Computed values

Task: estimate the DFT-PBEsol result for Y6GaSn2(10-10) in P-62m (slab thickness = 14.2 Å).
Answer: mean density of states in a window of roughly ±0.2 eV centred on E_F 1.600 states/eV per atom

Task: estimate the HSEsol result for the (110) surface of IrRhZnSi in F-43m (4.2 Å film) (remark: doubtful).
Answer: mean density of states in a window of roughly ±0.2 eV centred on E_F 0.374 states/eV per atom

Task: estimate the DFT-r2SCAN result for a 2D sheet of NbCrS5 in P2_1/m (2L).
Answer: mean density of states in a window of roughly ±0.2 eV centred on E_F 0.277 states/eV per atom, spin polarisation near the Fermi level 57.38 % and largest atomic spin magnetic moment 2.682 μB

Q: What does vdW-DF3-opt2 give for a (111) thin film of IrRh3 (roughly 11 Å in thickness, outermost Ir sites occupied by Pt)?
A: The mean density of states in a window of roughly ±0.2 eV centred on E_F is 1.347 states/eV per atom.

Task: estimate the DFT-PBEsol result for Mg4Rh2Ag3 in P-3m1.
Answer: mean density of states in a window of roughly ±0.2 eV centred on E_F 0.315 states/eV per atom

Task: estimate the DFT-PBEsol result for CaCu8As4(101) in I4/m (slab thickness = 3.6 Å).
Answer: mean density of states in a window of roughly ±0.2 eV centred on E_F 0.541 states/eV per atom

Task: estimate the SOGGA result for a (110) thin film of TiMo2 (ca. 11 Å thick).
Answer: mean density of states in a window of roughly ±0.2 eV centred on E_F 0.934 states/eV per atom

Task: estimate the r2SCAN+SOC result for Ti3Ta2C4(001) in C2/m (slab thickness = 19.6 Å).
Answer: mean density of states in a window of roughly ±0.2 eV centred on E_F 0.398 states/eV per atom

Task: estimate the DFT-HSE06 result for the (110) surface of TiTa2Ru4Al in P4/mmm (4.4 Å film).
Answer: mean density of states in a window of roughly ±0.2 eV centred on E_F 0.479 states/eV per atom

Q: What does vdW-DF2 give for the (110) surface of La4RuAu in C2/c (13.9 Å film)?
A: The mean density of states in a window of roughly ±0.2 eV centred on E_F is 1.109 states/eV per atom.

Task: estimate the optPBE-vdW result for InSn3(0001) in P6_3/mmc (slab thickness = 5.5 Å) (remark: doubtful).
Answer: mean density of states in a window of roughly ±0.2 eV centred on E_F 0.446 states/eV per atom

Q: What does DFT-r2SCAN give for ScZr5Rh6(010) in Cmmm (slab thickness = 6.9 Å)?
A: The mean density of states in a window of roughly ±0.2 eV centred on E_F is 0.596 states/eV per atom.